Calculated properties

## non-crystalline In–Ga–Zn oxide with [In]:[Ga]:[Zn] = 5:1:6, Ga atom (neighbours O at 1.79, 1.81, 1.89 and 1.92 Å; nearest metal Zn at 2.66 Å), quenched sample no. 6, free of defects
DFT (r2SCAN) results
remark: not checked against measurements; a learned potential made the glass
initial-state Ga 1s binding-energy shift (relative to its element's mean in the defect-free film): -0.23 eV

## the reaction Mo(CH2CHCH2)Cp(CO)2* → Mo(CH2CHCH)Cp(CO)2* + H* on Mo(110) precovered with 9.1 NH per nm², 1.75 nm² cell
r²SCAN+rVV10//rev-vdW-DF2 results
remark: the same calculation in rev-vdW-DF2 missed its lab check on clean surfaces' barriers; the layer has a lower arrangement that the search missed; the layer rearranges into a higher form than its reference, and a lower one may exist
activation barrier from the adsorbed reactant: 1.04 eV
energy of the transition state relative to the gas-phase reactant: -2.55 eV

## [Ge(C2H4NO2)(OH)4]⁻ + C2H5NO2 = [Ge(C2H4NO2)2(OH)3]⁻ + H2O (aqueous), ligand, in any protonation state: glycinate
PBE0-D3(BJ)/SMD//B3LYP-D4 with no outer waters results
remark: not checked against measurements, and ωB97M-V/SMD's mean absolute error on binding constants is 9.3 log units
log10 of the equilibrium constant at 25 °C: 0.5

## gaseous Nb(NtBu)H, name: (tert-butylimido)hydridoniobium
G0W0@ωB97X-D3(BJ)//ωB97X-D3(BJ) results
remark: not checked against measurements
binding energy of occupied level 1 (counted from the highest, with levels of like energy grouped): 6.7 eV
binding energy of occupied level 2 (counted from the highest, with levels of like energy grouped): 6.9 eV
binding energy of occupied level 3 (counted from the highest, with levels of like energy grouped): 9.3 eV
binding energy of occupied level 4 (counted from the highest, with levels of like energy grouped): 9.3 eV
binding energy of occupied level 5 (counted from the highest, with levels of like energy grouped): 9.8 eV
binding energy of occupied level 6 (counted from the highest, with levels of like energy grouped): 10.1 eV

## bare (110)-oriented tantalum surface, ordered monolayer of the carboxylic acid C7H6O2 (R-COOH → RCOO* + ½ H2, R = phenyl)
BEEF-vdW on rev-vdW-DF2 geometries results
remark: not checked against measurements; a small difference, which magnifies errors; at one density or more, a carboxylate has bent over, and binds through its carbon too
reaction energy per added molecule (on going from 3.72 to 4.35 per nm², negative if favourable): -2.3 eV
reaction energy per added molecule (on going from 4.35 to 5.21 per nm², negative if favourable): 0.8 eV

## CdTe (F-43m) with Li replacing 3.12% of the Cd atoms (4.5×10²⁰ cm⁻³), neutral dopants in a periodic supercell, lattice constants fixed at the undoped r2SCAN+rVV10 values, without SOC
LAK on r²SCAN geometries results
remark: not checked against measurements
Fermi level below the valence band edge (undoped host with as many holes in jellium): 0.125 eV

## TaB2 [P6/mmm], interstitial vanadium atom
optB86b-vdW on r²SCAN geometries results
remark: not checked against measurements; it pushes an atom of B off its site
solution energy (against bulk V): 7.49 eV

## α-quartz SiO2 [P3221], Zr on Si's site next to Zr on Si's site, charge +1, spin 1/2, about C1 symmetry, nucleus: Si with 4 O at 1.59 to 1.63 Å, 3.5 Å from the atom with the most spin
PBEsol on HSE06 geometries results
remark: the isotropic part lacks core polarization
isotropic ²⁹Si hyperfine coupling a: 5.39 MHz
axial ²⁹Si hyperfine coupling b (A∥ = a + 2b): -0.48 MHz

## As2Se3 (amorphous), one HF molecule
transition-state theory on r²SCAN+rVV10 results
remark: not checked against measurements; a learned potential made the glass; may hold only below about 10^3 Pa; uncertain by an order of magnitude or more; a real film may be far more permeable; in some cells a lower path may be missing, or the gas only turns or shifts at the saddle
log10 of the permeability in mol/(m s Pa) (dilute gas, 25 °C, median over 5 cells): -19.2

## gas-phase dissociation Zr(SiMe3)(OMe)3 → Zr(OMe)3 + SiMe3
ωB97M-V//ωB97X-D3(BJ) results
remark: not checked against measurements
bond dissociation energy at 0 K: 2.58 eV

## the reaction CH3CH2I* → C2H5* + I* on Ru(0001) precovered with 1.3 dmpd per nm², 1.59 nm² cell, dmpd: 2,4-dimethylpentadienyl
harmonic transition-state theory on r²SCAN+rVV10//rev-vdW-DF2 results
remark: the same calculation in rev-vdW-DF2 missed its lab check on clean surfaces' barriers; any barrier to entering the layer is left out; further bonds break past the saddle
log10 of the reaction probability per collision from the gas (300 °C, if the layer doesn't block it): 0.0

## reaction ScCp2Cl* → ScCp2* + Cl* on Al/Sc-terminated Al3Sc(111) precovered with 3.4 CH3CH(CH2)CH3 per nm², supercell area of 2.03 nm²
rev-vdW-DF2 results
remark: this method missed its lab check on clean surfaces' barriers; the barrier may be too high, as the path starts above the reactants' lowest state
activation barrier from the adsorbed reactant: 1.50 eV
energy of the transition state relative to the gas-phase reactant: 0.98 eV

## unsupported (001) nanosheet comprising 6 cationic layers of antipolar Pbca-Hf0.5Zr0.5O2, hkl referred to a 10.0×5.2×5.1 Å cell, Hf/Zr alternating planes, clean surfaces, 2 Y substituting Hf and 1 O vacancy per 53 Å², dopants in cation layer 2
PBEsol on r²SCAN+rVV10 geometries results
remark: not checked against measurements; includes a lasting rearrangement of the host
solution energy (taking up bixbyite Y2O3 and giving off monoclinic HfO2): -0.274 eV per Y
change on doping in the vacuum-level step (face near the dopants minus far face): 1.03 eV

## interstitial oxygen close to the interface of SiO2 with the (1-100) face of 4H-SiC, 4.7 Å deep in a-SiO2 from interface 2, 1 O + 1 Si bonded in charge state 0, 2 Si bonded in charge state -2
hybrid DFT (HSE06) results
remark: one site in one model; shallow levels aren't counted
stable charge with the Fermi level at the VBM of 4H-SiC: 0.00 e
stable charge with the Fermi level at the CBM of 4H-SiC: -2 e

## TiCl4 adsorbed on Al-terminated γ-TiAl(110) precovered with 3.7 CH3CH(CH2)CH3 per nm², supercell area of 1.37 nm²
rev-vdW-DF2 results
remark: the layer rearranges into a higher form than its reference, and a lower one may exist; may include a further rebuilding of the surface
shortest bond from adsorbate Ti to surface Ti: 2.74 Å
shortest bond from adsorbate Ti to surface Al: 2.92 Å
shortest bond from adsorbate Cl to surface Al: 2.31 Å
longest Ti-Cl bond length within the adsorbate: 2.44 Å

## AlN(10-10) with OH on all top-layer Al sites and H on all top-layer N sites, one per site, recoil ejection of NH from the surface, whole NH group kicked along the outward surface normal, 3 N–Al bonds to the surface, group's N atom 2.25 Å below the topmost atom, 0.93 nm² cell, 0 K
DFT (r2SCAN) results
remark: not checked against measurements
frozen-atom removal energy (to take neutral NH far away with every atom frozen): 7.98 eV

## one V atom on free-standing monolayer 1H-MoSe2 with one Mo vacancy
rev-vdW-DF2 on r²SCAN+rVV10 geometries results
remark: not checked against measurements; a trap on the path costs more to leave; leaving the opening costs more
barrier to pass through the sheet from where it lands: 0.00 eV

## amorphous In-Ga mixed oxide with a molar In-to-Ga ratio of 1:5, Ga atom (bonded to 4 O; 2.37 Å from the defect) at interstitial H (charge -1; as a hydroxyl; nearest metals Ga at 2.4 Å, In at 2.6 Å, Ga at 2.7 Å, Ga at 2.9 Å and Ga at 2.9 Å)
HSE06 on r²SCAN geometries results
remark: such values missed their lab check; a learned potential made the glass; metals trap two of the electrons, and in HSE06 such forms are almost never as stable as charge +1
quadrupole coupling C_Q of ⁷¹Ga: 14.4 MHz

## bare monoclinic-phase HfO2 (001) substrate, surface O atom (bonded to 2 Hf, and to Cl of the adsorbate; 0.1 Å above the adsorbate-free surface's top heavy atom) beside intact adsorbed Cl2, adsorbate coverage of 0.95 per nm²
HSE06 ΔSCF on r²SCAN+rVV10 geometries results
remark: its lab check passed, but had no case like this; the surface is metastable, as it has a lower form; partly dissociated, with a bond stretched by over 18%; at best metastable, as a reacted form is lower; a bond of the surface opens
core-level O 1s binding energy (from the vacuum level of the adsorbate-free surface, calibrated to one measured line): 536.78 eV
core-level O 1s binding-energy shift (relative to the substrate's own line): 0.74 eV

## ZnO, Ce_Zn defect, in the q = +2 charge state
hybrid DFT (HSE06) results
distance from Ce to O (the 3 nearest O): 2.09 Å
stretching force constant between Ce and O (the 3 nearest O): 10.9 eV/Å²
distance from Ce to O (the 4th nearest O): 2.15 Å
stretching force constant between Ce and O (the 4th nearest O): 8.4 eV/Å²

## intermediate in the gas-phase ligand-exchange reaction Sn(CH3)Cl + Al(CH3)3 → Sn(CH3)2 + Al(CH3)2Cl, spin singlet, original and newly formed bonds coexisting
ωB97X-D3(BJ) results
Al-Cl distance (bond that the reaction forms): 2.28 Å
Al-Cl Mayer bond order (bond that the reaction forms): 0.65

## c-BN, Mn_B defect, μ_tot(q = +1) = 3 μB, μ_tot(q = 0) = 4 μB, q = +1 in a metastable atomic configuration
HISS results
remark: such values missed their lab check
vertical emission energy if radiative (electron capture at charge +1): 4.31 eV
vertical photoionization energy (electron release from charge 0): 5.54 eV
vertical emission energy if radiative (hole capture at charge 0): 1.11 eV
vertical photoionization energy (hole release from charge +1): 2.35 eV

## 6-layer stack of WS2 in AbA BcB AbA BcB CaC AbA stacking, anion positions in capital letters, lowest atomic plane first
rev-vdW-DF2 with spin-orbit coupling results
remark: not checked against measurements
share of the valence band maximum on layer 6 from the bottom: 15 %
conduction band minimum relative to the vacuum above (at 0.53 of the way from Γ to K): -4.543 eV
share of the conduction band minimum on layer 1 from the bottom: 11 %
share of the conduction band minimum on layer 2 from the bottom: 21 %
share of the conduction band minimum on layer 3 from the bottom: 39 %
share of the conduction band minimum on layer 4 from the bottom: 21 %

## SrF2(111) facet, reaction Sr* + F* + SiI4(g) → SrI* + SiFI3(g) at a top Sr atom (originally bonded to 7 F), 1.29 nm² supercell
rev-vdW-DF2//r²SCAN+rVV10 results
remark: not checked against measurements
reaction energy of the ligand's uptake: -0.61 eV

## the gas-phase dissociation MnCp(CO)2(PF3)⁻ → Mn(CO)2(PF3) + Cp⁻
ωB97M-V//ωB97X-D3(BJ) results
remark: not checked against measurements; the double hybrid and the other functionals disagree
dissociation energy at 0 K: 3.31 eV

## amorphous In-Ga-Zn oxide (In:Ga:Zn = 10:1:1), O atom (of a hydroxyl; neighbours In at 2.01 Å (which has 5 O), In at 2.16 Å (6 O), In at 2.49 Å (5 O); H at 1.043 Å; 1.04 Å from the defect) at interstitial H (charge +1; as a hydroxyl; nearest metals In at 2.5 Å, In at 2.6 Å, In at 2.6 Å, In at 2.7 Å and In at 3.2 Å)
r²SCAN ΔSCF results
remark: a learned potential made the glass; without the cell's charged background, about 0.2 eV higher per unit of positive charge
core-level O 1s binding-energy shift (relative to its element's mean in the defect-free film): 1.29 eV

## β-Ga2O3 [C2/m], Nb_Ga defect, charge +1, spin 1/2, on the Ga site with 6 O at a mean 2.00 Å, about Cs symmetry, nucleus: Ga with 4 O at 1.82 to 1.88 Å, 3.49 Å from the atom with the most spin, mean of 2 alike
hybrid DFT (HSE06) results
quadrupole coupling eQVzz/h of ⁶⁹Ga: 18.8 MHz
field-gradient asymmetry η: 0.48
net spin on the atom (in its Voronoi cell): 0.001 electrons
net s spin on the atom (in its PAW sphere): 0.001 electrons

## rutile SnO2 [P42/mnm], Ga on Sn's site next to Ta on Sn's site, charge +1, spin 1/2, about Cs symmetry, nucleus: Sn with 6 O at 2.00 to 2.19 Å, 2.19 Å from the atom with the most spin
hybrid DFT (HSE06) results
remark: the isotropic part lacks core polarization
isotropic ¹¹⁹Sn hyperfine coupling a: 107 MHz
axial ¹¹⁹Sn hyperfine coupling b (A∥ = a + 2b): 4.82 MHz

## dissociation of adsorbed SiI2OCH3 into adsorbed SiIOCH3 and adsorbed I on the Si-terminated (021) surface of ZrSi2 (c < a < b setting)
rev-vdW-DF2 results
Si-I distance in the transition state (breaking bond): 3.81 Å
magnitude of the transition state's imaginary frequency (rigid slab): 102 cm-1
net Bader charge on the adsorbate in the transition state: -0.79 e
zero-point correction to the forward barrier: -0.02 eV

## an N dangling bond (backed by three Ga) with added F near the interface of Si3N4 on the polar faces of GaN, 1.1 Å into the GaN from interface 2, the N face, (000-1), of GaN against Si3N4
hybrid DFT (HSE06) results
remark: one site in one model; shallow levels aren't counted; a lower structure may be missing; the passivant doesn't stay bonded at the defect; the defect moves or rebonds away from this site
stable charge with the Fermi level at the VBM of GaN: 0.00 e
stable charge with the Fermi level at the CBM of GaN: -2 e

## HfF4(100) facet, ligand transfer F* + SiCl3(CH3) → Cl* + SiFCl2(CH3), which hands Cl to a top Hf atom (originally bonded to 6 F), 1.52 nm² supercell
RPBE//r²SCAN+rVV10 results
remark: r2SCAN+rVV10 missed its lab check on barriers
activation barrier (from the adsorbed state): 0.80 eV
transition-state energy (relative to the separated reactants): 1.32 eV
reverse barrier (from the adsorbed products): 0.65 eV

## InP, Be_i defect, minimum-energy geometry along the jump path
hybrid DFT (HSE06) results
remark: a rival form or path lies close; the same calculation in r2SCAN missed its lab check
lowest principal value of the elastic dipole (positive if it expands the crystal) (charge +2, Fermi level at the valence band top): 3.3 eV
middle principal value of the elastic dipole (positive if it expands the crystal) (charge +2, Fermi level at the valence band top): 3.3 eV
highest principal value of the elastic dipole (positive if it expands the crystal) (charge +2, Fermi level at the valence band top): 8.1 eV